DFT results

decomposition of surface-bound MoOF to surface-bound MoO and fluorine adatom on Mo(321) / optB88-vdW//rev-vdW-DF2 (remark: this method puts whole depositions too far uphill) / ΔE<sub>rxn</sub> (species adsorbed separately) -0.49 eV
Ru(C2H5)F4* dissociation into RuF4* and C2H5* on Ru(0001) / rev-vdW-DF2 (remark: this method puts whole depositions too far uphill) / ΔE<sub>rxn</sub> (species adsorbed separately) -0.09 eV